DFT results

At the dielectric-dependent r2SCAN hybrid on r2SCAN geometries level, Li interstitial at the Ga-core 30° Shockley partial dislocation in gallium arsenide (GaAs) [F-43m] (Burgers vector 1/6⟨112⟩, line along ⟨110⟩, glide plane (111), core structure: glide set, with its core atoms paired along the line, one defect per 16.0 Å of line) (remark: the same calculation in r2SCAN missed its lab check in Si; includes the potential of a charged line, which depends on the cell) shows a dislocation binding energy of the defect with charge +1, positive if attractive of 0.71 eV.